| Formula | Symmetry | Theory | Powder SHG coefficient [pm/V] | Maximum SHG coefficient d for parallel pump and harmonic polarizations [pm/V] | Nonlinear optical Miller delta δM [pm/V] |
|---|---|---|---|---|---|
| InAl2N3 | Cmc21 | DFT-r2SCAN | 1.54 | 2.72 | 0.023 |
| Ca4Al6O12(SO4) | #82 | DFT-r2SCAN | 0.24 | 0.33 | 0.074 |
| LiSiON | Pca21 | DFT-r2SCAN | 0.33 | 0.40 | 0.031 |